Q: What does HSE06+D3(BJ)//r²SCAN+rVV10 give for Ni4 cluster adsorbed on clean MgO(100) (most stable structure located, not reacted with the substrate) (remark: the same calculation in r2SCAN+rVV10 missed its lab check)?
A: The binding energy per atom against free atoms (positive if bound) is 2.19 eV and the energy to split into adsorbed clusters of 2 and 2 atoms is 0.60 eV.

Task: estimate the scalar-relativistic Hartree-Fock result for an isolated S⁰–Y⁰ atom pair (collision: head-on, energy: CM frame, electronic state: lowest found) (remark: not checked against measurements).
Answer: distance of closest approach (at 1000 eV) 0.532 Å and distance of closest approach (at 3000 eV) 0.3575 Å

Q: What does r²SCAN + a Boltzmann size-effect model give for rhombohedral Al5Mo [R-3c] ((10-11)-oriented single crystal, current in the (10-11) plane at 90° to [-12-10], completely diffuse boundary scattering at the surfaces) (remark: not checked against measurements; its bulk resistivity comes from a calculation that missed its lab check)?
A: The thin-film resistivity at 295 K (5 nm thick) is 41.1 μΩ cm, the thin-film resistivity at 295 K (10 nm thick) is 30.6 μΩ cm and the thin-film resistivity at 295 K (20 nm thick) is 24.8 μΩ cm.

Task: estimate the DFT-HSE06 result for polar orthorhombic ZrO2 containing Si on 6.25% of cation sites and uncompensated V_O on 3.12% of O sites (stress-free, one Zr30Si2O62 SQS, monodomain, 1 = long axis, 3 = polarization direction with fluorite as the nonpolar reference) (remark: not checked against measurements).
Answer: elastic constant C44 78 GPa, elastic constant C55 46 GPa and elastic constant C66 89 GPa

Task: estimate the r²SCAN+rVV10 + spin-orbit coupling result for free-standing monolayer 1T-ZrSe2 (remark: such values missed their lab check).
Answer: valence band maximum relative to the vacuum level -5.83 eV

Task: estimate the PBE0-D3(BJ)//ωB97X-D3(BJ) result for dissociative ionization of gaseous SO2Cl into SOCl + O⁺ + 2 e⁻ by electron impact (remark: not checked against measurements).
Answer: thermochemical threshold energy at 0 K 17.46 eV

Task: estimate the TASK on r²SCAN geometries result for heavily doped Si (Fd-3m) with N substituting for 1.56% of the host atoms (7.7×10²⁰ cm⁻³) (periodically repeated neutral impurity with 3m point symmetry, at the pure host's r2SCAN lattice constants, SOC not included) (remark: not checked against measurements; another form is close in energy, and other methods may prefer it).
Answer: shift on doping of the lowest level into which the valence band edge splits (majority spin) -0.081 eV, spectral weight of the lowest level into which the valence band edge splits (majority spin) 61 %, shift on doping of the second-lowest level into which the valence band edge splits (majority spin) 0.093 eV and spectral weight of the second-lowest level into which the valence band edge splits (majority spin) 28 %

Task: estimate the ωB97M-V//ωB97X-D3(BJ) result for the gas-phase ion-pair formation e⁻ + AlH3(NHMe2) → AlH3⁻ + HNMe2⁺ + e⁻ (remark: not checked against measurements).
Answer: thermochemical threshold energy at 0 K 9.28 eV

Q: What does PBE0-D3(BJ)//ωB97X-D3(BJ) give for the fragmentation of gaseous WF(OH) into WF and OH⁻ upon electron capture (remark: not checked against measurements; a ground state's spin is unsure)?
A: The thermochemical threshold energy at 0 K is 3.48 eV.

Task: estimate the HSE06 on r²SCAN geometries result for an O atom (bonded to 2 In and 1 Ga; 3.23 Å from the defect) at interstitial H (charge -1; as a hydroxyl; nearest metals In at 2.5 Å, In at 2.7 Å, Ga at 2.9 Å, In at 3.0 Å and Ga at 3.0 Å) in amorphous InGaZnO4 of low density (5.53 g/cm³) (remark: such values missed their lab check; a learned potential made the glass; it may ionize in a larger cell; metals trap two of the electrons, and in HSE06 such forms are almost never as stable as charge +1).
Answer: quadrupole coupling C_Q of ¹⁷O 5.42 MHz

Task: estimate the rev-vdW-DF2//r²SCAN+rVV10 result for the clean Mo(110) surface after uptake of 10.7 S atoms/nm² (0.84 nm² surface cell) (remark: r2SCAN+rVV10 missed its lab check on level shifts).
Answer: work function 5.29 eV and change in work function from the unmodified surface 0.51 eV

Q: What does HSE06 on r²SCAN geometries give for an O atom (bonded to 4 Zn; 2.79 Å from the defect) at an O vacancy holding two H (charge 0; as two H on metals; the missing O was bonded to 4 Zn; nearest metals Zn at 1.7 Å, Zn at 1.8 Å, Zn at 2.8 Å, Zn at 2.9 Å and Zn at 3.7 Å) in non-crystalline Ga-Zn oxide of metal composition Ga:Zn = 1:5 (remark: such values missed their lab check; a learned potential made the glass)?
A: The quadrupole coupling C_Q of ¹⁷O is 2.33 MHz.

Task: estimate the CCSD(T)//ωB97X-D3(BJ) result for gaseous Y(OH)2 (name: dihydroxoyttrium) (remark: not checked against measurements).
Answer: vertical ionization energy 5.76 eV, adiabatic ionization energy 5.71 eV, vertical electron affinity 0.84 eV, adiabatic electron affinity 0.91 eV and anion vertical detachment energy 0.91 eV

Task: estimate the DFT-HSE06 result for half-Heusler MgPtSb [F-43m] (r²SCAN geometry).
Answer: product ρλ of resistivity and mean free path (constant mean free path) 11.5 ×10⁻¹⁶ Ω m²

Q: What does DFT-PBEsol give for a single F adatom on clean AlN(10-10) (remark: not checked against measurements)?
A: The adsorption energy from the free atom (negative if bound) is -4.752 eV.

Q: What does r²SCAN with HSE06 band edges give for a Cu atom occupying a Sr lattice site (CuSr) in cubic perovskite SrTiO3 (remark: this method missed its lab check on levels)?
A: The zero phonon line (electron capture at charge +1) is 1.98 eV, the relaxation energy (electron capture at charge +1) is 1.04 eV, the mean phonon energy (electron capture at charge +1) is 73 meV, the lower bound on the Huang Rhys factor (electron capture at charge +1) is 14.3, the classical barrier to nonradiative capture (electron capture at charge +1) is 0.21 eV and the emission width at 300 K (electron capture at charge +1) is 0.69 eV.

Q: What does PBE0-D3(BJ) give for gaseous [HfEt4]2?
A: The shortest Hf-C distance (centre to ligand) is 2.219 Å, the longest Hf-C distance (centre to ligand) is 2.431 Å, the intrinsic atomic orbital charge on the central Hf is 1.33 e, the Bader charge on the central Hf is 2.25 e and the distance between the two central atoms is 3.114 Å.

Q: What does r²SCAN+rVV10//rev-vdW-DF2 give for CH3CHNH_ads on rhodium (111) (remark: the same calculation in rev-vdW-DF2 missed its lab check on binding energies; the slab's lower magnetic state isn't used)?
A: The harmonic free energy of adsorption at 10 Pa (200 °C) is -0.52 eV, the harmonic free energy of adsorption at 10 Pa (300 °C) is -0.24 eV and the harmonic free energy of adsorption at 10 Pa (400 °C) is 0.03 eV.

Task: estimate the LAK ΔSCF on r²SCAN geometries result for a Zn atom (neighbours O at 1.98, 1.99, 2.15 and 2.16 Å; H at 1.74 Å; nearest metal Zn at 2.60 Å; 1.74 Å from the defect) at interstitial H (charge -1; as H on metal; nearest metals Zn at 1.7 Å, Zn at 1.7 Å, Zn at 1.8 Å, In at 2.9 Å and Zn at 3.3 Å) in amorphous In-Ga-Zn oxide (In:Ga:Zn = 5:1:6) (remark: not checked against measurements; a learned potential made the glass; usually not the lowest form at this charge; includes a lasting rearrangement of the glass; without the cell's charged background, about 0.2 eV higher per unit of positive charge).
Answer: core-level Zn 2p binding-energy shift (relative to its element's mean in the defect-free film) 0.21 eV

Task: estimate the harmonic transition-state theory on r²SCAN+rVV10//rev-vdW-DF2 result for CHNH2(ads) → CHNH(ads) + H(ads) on Si-terminated tetragonal MoSi2(112) (remark: the same calculation in rev-vdW-DF2 missed its lab check on barriers).
Answer: log10 of the backward rate constant in s⁻¹ (300 °C, per site at unit coverages) 1.5

Task: estimate the DFT-HSE06 result for lacunar spinel GaTa4Se8 (r²SCAN geometry).
Answer: product ρλ of resistivity and mean free path (constant mean free path) 47.0 ×10⁻¹⁶ Ω m²

Task: estimate the DFT-HSE06 result for a W atom occupying an Y lattice site (WY) in monoclinic YAl3N4 [Cm] (ordered alloy) (remark: spin-orbit coupling matters here, and is left out; less sure for a partly filled d or f shell; the host's gap may be too narrow).
Answer: transition level above valence band (+3/+2) 1.63 eV, transition level below conduction band (+3/+2) 2.11 eV, transition level above valence band (+2/+1) 2.26 eV, transition level below conduction band (+2/+1) 1.48 eV, transition level above valence band (+1/0) 2.94 eV and transition level below conduction band (+1/0) 0.80 eV

Q: What does ωB97X-D3(BJ) give for gaseous Si(CF3)F2⁻ (singlet, anion of: difluoro(trifluoromethyl)silicon)?
A: The Si-C distance is 2.021 Å, the Si-F distance (center to ligand) is 1.671 Å, the C-Si-F angle is 93 degrees and the F-Si-F angle is 98 degrees.

Q: What does RPBE-D3//r²SCAN+rVV10 give for bis(N,N'-diisopropylacetamidinato)manganese adsorbed on α-cristobalite SiO2(101) with 4.9 single silanols per nm² (coverage 0.61 per nm², reacted: MnC16H36N4 (with H2 from the surface, on O), 2 Mn-N bonds opened) (remark: the same calculation in r2SCAN+rVV10 missed its lab check; other products may be lower)?
A: The reactive adsorption energy from the gas (negative if exothermic) is -3.19 eV.